DFT results

crystal, symmetry, case, functional, remark, result
Co2 Fe1 Ir6 Zr3, C2/m, -, optB88-vdW, not the ground state, DOS within ~0.4 eV of EF 0.955 states/eV per atom; spin polarization near the Fermi level -12.20 %; highest spin moment of any atom 1.839 μ_B
Co1 Cr1 La2 O6, R-3, -, mBEEF, -, net magnetic moment μ 0.6 μB/atom
Ca2 Se1 Te3 Zn2, Cm, -, DFT-HSE06, doubtful: it includes the strain energy of another functional's geometry, formation enthalpy -1.1 eV per atom
rock-salt PbSe, Fm-3m, shear strain of +4.5% between the [110] and [001] directions, DFT (LDA), -, strain energy 2.611 meV/atom; tangential stress 0.732 GPa
Cs2 O8 Pb1 Se2, R-3m, -, EV93, doubtful, me* 0.68 m0
Ga2 Te3, I41md, -, optPBE-vdW, -, cell volume per atom 37 Å³ per atom
O5 Sc2 Sr2, P4/mmm, -, DFT-HSE06, without LO-TO splitting, maximum zone-center phonon frequency (no LO-TO splitting) 779 cm-1
Mg1 S4 Te2 Zn5, Cm, -, DFT-PBEsol, without LO-TO splitting, maximum zone-center phonon frequency (no LO-TO splitting) 344 cm-1
C2 Ta3 V1, Pm, -, DFT-r2SCAN, -, cell volume per atom 13 Å³ per atom
Al3 Hf2 Zr2, P6/mmm, -, mBEEF, -, DOS within ~0.2 eV of EF 0.471 states/eV per atom
Au4 Sc3 Zr1, I4mm, -, DFT-HSE06, -, DOS within ~0.4 eV of EF 0.773 states/eV per atom; maximum zone-centre vibrational frequency of the computational cell 225.8 cm-1
F6 H1 Sn1 Tl1, P1, -, DFT-r2SCAN, -, me* 0.78 m0